Crystal  Symmetry  System  Theory  Remark  Lowest photon energy hν with α ≥ 10 μm⁻¹ [eV]  Reflectivity R(λ = 589 nm) [%]  n(589 nm)  Optical constant k at λ = 589 nm  n(193 nm)  Optical constant k at λ = 193 nm  observed
monoclinic HfS$_2$Cl$_2$  C2/m, #12  -  v2-sregTM  -  3.506  18.73  2.526  0.020  2.024  1.287  -
monoclinic zinc molybdate  C2/c, #15  -  HSE06  -  4.395  17.54  2.441  0.000  1.916  1.643  -
orthorhombic Ca$_2$MgTeS$_2$  Immm, #71  -  HSE06  -  4.052  17.16  2.414  0.000  2.562  1.552  -
Tl3WO3F3  R3  -  HSE06  doubtful: it relaxed to a cell whose proportions differ from the given one's by over 8%  4.924  10.31  1.946  0.000  2.299  1.076  -
monoclinic MgZn$_2$Se$_2$S  Cm, #8  -  PBE0  -  4.799  15.00  2.264  0.000  3.026  0.976  -
BeO  P42/mnm  Fe substituting for Be, 1 in 16  PBEsol  -  5.450  8.439  1.819  0.000  1.958  0.202  -
rhombohedral Sr$_3$TaNbO$_8$  R3m, #160  -  mBEEF  -  5.776  9.881  1.917  0.000  2.497  0.723  -
rhombohedral PbTaNbV$_2$O$_{11}$  R3m, #160  -  r2SCAN  -  3.550  16.48  2.367  0.000  1.952  1.324  -
monoclinic Pb$_2$MgCdSn$_2$Se$_6$  C2, #5  -  HSE06  -  1.792  42.08  4.426  1.061  1.348  1.676  -
orthorhombic Cu$_2$GaAlS$_4$  Fmm2, #42  -  HLE16  -  3.224  17.95  2.469  0.050  2.232  1.629  -
orthorhombic Cd$_2$GeSe$_4$  Fmm2, #42  -  HSE06  -  3.170  20.74  2.673  0.000  1.982  1.756  -
zinc blende boron phosphide  F-43m, #216  -  r2SCAN  -  3.715  26.58  3.128  0.000  4.248  4.826  refractive index = 3.1 (zincblende, visible range)
monoclinic RbAlS$_2$  C2/c, #15  -  LDA  -  4.266  14.15  2.206  0.000  2.547  1.729  -
monoclinic BaAgNiF$_6$  C2, #5  -  r2SCAN  -  0.436  4.188  1.514  0.020  1.513  0.275  -
B4AsP3  P-43m  -  GW (G0W0 from HSE06)  -  4.475  24.41  2.953  0.000  4.737  1.549  -
GeSeTe  I212121  -  GW (G0W0 from r2SCAN)  -  2.288  36.35  4.034  0.098  1.969  2.114  -
orthorhombic SnPbGe$_4$Si$_{10}$  Amm2, #38  -  HSE06  -  2.461  37.58  4.165  0.100  1.209  2.838  -
FeAl3  P42/mnm  -  mBJ  -  1.019  49.83  5.005  1.960  1.007  2.652  -
rhombohedral Y$_3$ScO$_6$  R-3, #148  -  HSE06  -  6.582  9.980  1.924  0.000  2.577  0.049  -
cubic Ca$_4$H$_3$F$_5$  P-43m, #215  -  r2SCAN0  -  7.743  4.480  1.537  0.000  1.728  0.000  -
monoclinic ZrMoWO$_8$  Cm, #8  -  GW (G0W0 from r2SCAN)  -  5.055  11.66  2.037  0.000  2.417  1.234  -
monoclinic CdAl$_4$Sb$_2$As$_2$Se  Pm, #6  -  TM  -  2.417  33.93  3.778  0.210  1.084  2.349  -
SrYCuSTe2  Cmcm  -  HSE06  -  2.940  26.93  3.149  0.152  2.093  1.895  -
cubic calcium hydride fluoride  F-43m, #216  -  r2SCAN  -  5.536  6.375  1.675  0.000  1.725  0.656  -